1. orthorhombic NiCoSi<sub>2</sub> (#31), applied [001]–[010] shear of +3.38%: PBE computed bandgap energy 0.0 eV